First-principles data

| formula | space group | case | theory | remark | result |
|---|---|---|---|---|---|
| CuBO2 | I-42d, No. 122 | (110) facet, 15.2 Å film | r2SCAN+D3(BJ)-ATM | - | ionization potential 4.74 eV |
| GaAl3P2As2 | Amm2, No. 38 | - | PET-OMat-S (machine-learned potential) | - | elastic Debye temperature 418.7 K |
| La2In | Pnma, No. 62 | - | HSE06 | - | density of states within about 0.4 eV of the Fermi level 0.884 states/eV per atom |
| LaCu2InO4 | P-3m1, No. 164 | (11-20) facet, 3.6 Å film | HSE12s+SOC | doubtful: it includes the strain energy of another functional's geometry | surface energy 0.46 J/m² |